Calculated properties

When orthorhombic Co7Ni [No. 71] is calculated with DFT (PBEsol), the net magnetization is 1.49 μB per atom.
When a (010) film of Fe2P2O7 (about 12 Å thick, with Sn for the outermost Fe) is calculated with HISS, the net magnetization is 0.48 μB per atom.